HfTaN2 (C2); r2SCAN; mean distance from the Ta site to its 6 nearest neighbours 2.257 Å
C2HfTa (Cm); r2SCAN; mean distance from the Ta site to its 6 nearest neighbours 2.260 Å
N6Ta5Zr (C2/m); PBEsol; mean distance from the Ta site to its 6 nearest neighbours 2.198 Å
C2Ge4Si5Ta (Pm); PBEsol; mean distance from the Ta site to its 6 nearest neighbours 2.717 Å
TiTa2NbO8 (C2/m); PBE; mean distance from the Ta site to its 6 nearest neighbours 2.037 Å
PtSe4Ta (P2/m); rVV10; mean distance from the Ta site to its 6 nearest neighbours 2.631 Å
Se5TaTe3W3 (Pm); PBE+D3(BJ); mean distance from the Ta site to its 6 nearest neighbours 2.585 Å
Na2O3Ta (C2/m); r2SCAN; mean distance from the Ta site to its 6 nearest neighbours 2.103 Å
HfO8Ta3 (C2/m); PBEsol; mean distance from the Ta site to its 6 nearest neighbours 2.041 Å